Nowotny–Juza MgLiAs was studied in DFT (r2SCAN), where its bulk modulus equals 51 GPa.
Pb2Ta2Sc3B8 (space group P-6m2) was studied in DFT (r2SCAN), where its bulk modulus equals 140 GPa.
Within DFT (r2SCAN), NiBa3O4 (space group R-3c) is found to have a bulk modulus of 79 GPa.
CuSi2N3 (space group Cc) was studied in DFT (r2SCAN), where its bulk modulus equals 227 GPa.
NbAgO3 (space group R-3) was studied in r²SCAN+rVV10, where its bulk modulus equals 114 GPa.
Within DFT (r2SCAN), ThAgPO (space group P4/nmm) is found to have a bulk modulus of 127 GPa.
Na8Ta9N18 (space group P-31m) was studied in DFT (r2SCAN), where its bulk modulus equals 132 GPa.
AlSi2C2N (space group Cmc21) was studied in DFT (r2SCAN), where its bulk modulus equals 221 GPa.
CaW4Ru45Os6 (space group P-6m2) was studied in DFT (r2SCAN), where its bulk modulus equals 328 GPa.
InBiSe2 (space group P21/m) was studied in r²SCAN+rVV10, where its bulk modulus equals 28 GPa.
Cd6Cs2S7 (space group P42nm) was studied in r²SCAN+rVV10, where its bulk modulus equals 41 GPa.
Within r²SCAN+U, Mg4CuO5 (space group P21/m) is found to have a bulk modulus of 154 GPa.
Within DFT (r2SCAN), Cs3BO3 (space group R-3c) is found to have a bulk modulus of 29 GPa.
Within DFT (r2SCAN), Cs2Y6Ge5Se7 (space group P1) is found to have a bulk modulus of 38 GPa.
Within DFT (r2SCAN), Ti2BeGe3Te (space group P4/nmm) is found to have a bulk modulus of 54 GPa.
Within r²SCAN+rVV10, Bi5Sc9O5 (space group P4/n) is found to have a bulk modulus of 89 GPa.